Calculated properties

LAK on r2SCAN geometries predicts that an O atom (bonded to 2 In and 1 Zn; 3.76 Å from the defect) at an O vacancy (charge +2; the missing O was bonded to 1 In, 1 Ga and 1 Zn; nearest metals Zn at 2.2 Å, Ga at 3.0 Å, Zn at 3.4 Å, In at 3.4 Å and Zn at 3.4 Å) in amorphous InGaZnO4 of low density (5.24 g/cm³) (remark: such values missed their lab check; a learned potential made the glass; the structure isn't a minimum in HSE06; includes a lasting rearrangement of the glass) has an electric quadrupole coupling constant C_Q of the O-17 nucleus of 4.27 MHz. transition-state theory on r2SCAN+rVV10 predicts that the reaction HfCp(NMe2)3 → C11H22HfN3* + H* (by C-H scission; HfCp(NMe2)3 = (cyclopentadienyl)tris(dimethylamido)hafnium) at a full inhibitor layer of butylamine (bound by BuNH2 → C4H10N* + ½ H2; 6.1 per nm²) on bare W(110) (1.48 nm² cell, gas at 10 Pa) (remark: not checked against measurements; from a constrained structure, not a true saddle; the inhibitors move aside, over an unknown barrier; with estimated vibrations) has an Arrhenius activation energy for reaction from the adsorbed state (250 °C) of 7.55 eV, a log₁₀ of the Arrhenius prefactor for the surface reaction starting from the adsorbed state, in s⁻¹, at 250 °C of 8.2, a decadic logarithm of the rate coefficient in s⁻¹ for reaction out of the adsorbed state at 250 °C of -64.5 and a log10 γ (γ = reaction probability per collision) at 250 °C of -78.7. optB86b-vdW on r2SCAN geometries predicts that vacancy-mediated migration of silicon in TiC (titanium(IV) carbide) [#225] (on C's site, paired with a vacancy of C) (remark: the same calculation in r2SCAN missed its lab check) has an activation energy for diffusion with a frozen-in vacancy concentration of 2.16 eV. r2SCAN with spin–orbit coupling gives LiCo6Ge6 [#191] (r2SCAN structure) a ballistic conductance per unit area across the (0001) plane of 0.812 ×10¹⁵ S/m², a ballistic conductance per unit area across the (10-10) plane of 0.243 ×10¹⁵ S/m², a ballistic conductance per unit area across the (11-20) plane of 0.244 ×10¹⁵ S/m² and a ballistic conductance per unit area across the (10-11) plane of 0.473 ×10¹⁵ S/m².